Calculations on a surface O atom (bonded to Si, and to Mo of the adsorbate; 0.4 Å below the adsorbate-free surface's top heavy atom) beside the adsorbed product of the step O-MoCl4* + HCOOH → O-MoCl3(O2CH)* + HCl (earlier: MoCl5 binds at O-H and loses Cl as HCl) on (101) surface of α-cristobalite SiO2 with a single-silanol density of 4.9 nm⁻² (surface concentration Γ = 0.61 nm⁻²) with PBEsol ΔSCF on r²SCAN+rVV10 geometries (remark: its lab check passed, but had no case like this; the product may have lower forms) yield an O 1s core ionization energy (relative to the vacuum level of the surface with no adsorbate, calibrated using one experimental peak) of 538.56 eV and an EB(O 1s) − EB(substrate O 1s) of 0.61 eV.